## LuNbS3O [C2]
r2SCAN results
remark: doubtful: the cell and its end members may not have kept one structure
mixing energy relative to LuNbO4 and LuNbS4 in the C2/c structure: 123.8 meV atom⁻¹